Calculated properties

1. K2Cr2GeSe6 [C2/m]: r2SCAN+rVV10 shifted to the HSE06 gap n(0) 2.80, ε_inf 7.82, real refractive index (589 nm) 2.89, birefringence Δn at long wavelengths 0.477, birefringence value (Δn) at λ = 589 nm 0.260, direct absorption edge (α = 1 μm⁻¹) 1.61 eV
2. Na3Tl3FeBr8 [C2/m]: r2SCAN+U+rVV10 shifted to the HSE06 gap n(0) 1.92, ε_inf 3.67, real refractive index (589 nm) 1.98, birefringence Δn at long wavelengths 0.099, birefringence value (Δn) at λ = 589 nm 0.115, Abbe number (νd) 22
3. Rb6BrCl2F3 [C2/m]: r2SCAN+rVV10 shifted to the HSE06 gap n(0) 1.54, ε_inf 2.37, real refractive index (589 nm) 1.55, birefringence Δn at long wavelengths 0.016, birefringence value (Δn) at λ = 589 nm 0.018, Abbe number (νd) 54
4. HfSnSe3 [Pnma]: r2SCAN+rVV10 shifted to the HSE06 gap n(0) 3.06, ε_inf 9.37, real refractive index (589 nm) 3.65, birefringence Δn at long wavelengths 0.147, birefringence value (Δn) at λ = 589 nm 0.529, direct absorption edge (α = 1 μm⁻¹) 1.87 eV